First-principles data

| Crystal | Space group | Case | Method | Remark | Result |
|---|---|---|---|---|---|
| AuPS₂ | Pm | - | r2SCAN+D4 | without LO-TO splitting | highest zone-center phonon 594 cm⁻¹ |
| NbAu3 | P4/mmm | - | PET-MAD-S 1.6 (machine-learned potential) | - | formation energy -0.11 eV per atom |
| BaAu₂SiTe₃Se | P1 | - | HSE | - | lowest optical phonon at the zone centre (negative if imaginary) 22.62 cm⁻¹ |
| PbZn₃Se₂Te₂ | Amm2 | on the lattice of PbCd3Se2Te2 | HSE | - | theoretical smallest direct gap 1.819 eV |